Calculated properties

Cs2KNpF6 (R-3m) | r2SCAN+U | formation energy -3.40 eV per atom
intermetallic CaAu₆In (Amm2) | r2SCAN meta-GGA | formation energy -0.34 eV per atom
intermetallic RbKPb₂Bi₂ (Imm2) | r2SCAN+rVV10 | formation energy -0.36 eV per atom
intermetallic Tm₅In₃ (P6₃/mcm) | r2SCAN meta-GGA | formation energy -0.50 eV per atom
intermetallic Y₄RhGa₁₂ (Im-3m) | r2SCAN meta-GGA | formation energy -0.66 eV per atom
Ra₃Co(CN)₃ (P6₃/m) | r2SCAN meta-GGA | formation energy -0.62 eV per atom
BaAu7Ge2 (Cmmm) | r2SCAN meta-GGA | formation energy -0.24 eV per atom
Y₂Mn₂Ge₂C (C2/m) | r2SCAN meta-GGA | formation energy -0.66 eV per atom
ErMoO₄F (P2₁/c) | r2SCAN meta-GGA | formation energy -3.10 eV per atom
Dy₃WO₆(BO₃) (P6₃) | r2SCAN meta-GGA | formation energy -3.36 eV per atom
claudetite (As₂O₃) (P2₁/c) | r2SCAN+rVV10 | formation energy -1.30 eV per atom [experimental value: formation enthalpy -1309.6 kJ/mol for As4O6 (monoclinic, 298 K)]
TlPbFe2I8 (P1) | r2SCAN+U+rVV10 | formation energy -0.44 eV per atom
ScBC (P6₃/mmc) | r2SCAN meta-GGA | formation energy -0.66 eV per atom
Rb₂Cu₂MnTe₄ (rubidium copper manganese telluride) (C2/m) | r2SCAN+rVV10 | formation energy -0.62 eV per atom
intermetallic Sc₃RhCu (Cmcm) | r2SCAN meta-GGA | formation energy -0.51 eV per atom
Li₂Np₂VS₆ (lithium neptunium vanadium sulfide) (C2/m) | r2SCAN meta-GGA | formation energy -1.68 eV per atom